K2MgGeSe4 (I-42m), (001)-oriented surface, slab thickness = 10.0 Å | HSE | average distance from each atom to its closest neighbor 2.616 angstrom | separation of the film's two opposite outermost atomic planes 9.449 angstrom | minimum atomic pair distance r_min 2.333 angstrom
YNiCuSi2 (I-4m2) | HSE03 | calculated energy band gap 0.0 eV